| Crystal | Space group | System | Method | Result |
|---|---|---|---|---|
| BaBiO4B | Pnma, no. 62 | - | HSE06 | calculated Eg 4.98 eV |
| Be2PbSiP4 | I-4 | (103) surface | r²SCAN | surface energy per unit area 0.87 J/m² |
| Zr2Sb | I4/mmm, no. 139 | - | r²SCAN | enthalpy of formation -0.74 eV per atom |
| Ga2MgGeN4 | Pmn21, no. 31 | (110) face | r²SCAN | surface energy per unit area 1.73 J/m² |
| YB | R-3m, no. 166 | (0001) face | r2SCAN+D4 | surface energy per unit area 1.00 J/m² |
| Zr4C3O | Cmmm, no. 65 | - | r²SCAN | London magnetic penetration depth of the defect-free crystal (r2SCAN plus any SOC correction) 48 nm; r2SCAN superconducting coherence length in the clean limit, including any spin-orbit correction 1139 nm; λ⟨ω²⟩ (r2SCAN, with any SOC correction) 867 meV²; logarithmic average phonon frequency ω_log 37.4 meV |
| Zn2OTe | I-42d, no. 122 | - | r²SCAN | volume 18.5 Å^3/atom |
| half-Heusler BiPdGd | - | - | PBEsol | Eg (PBEsol, f bands excluded, Hubbard-I valence) 0.0 eV |